At the DFT (r2SCAN) level, La2(SeO3)3 (space group Pnma) shows a G-modulus of 27 GPa and a modulus of elasticity of 70 GPa.
According to r²SCAN+U, Hg3CuO4 (space group No. 15) has a G-modulus of 24 GPa and a modulus of elasticity of 66 GPa.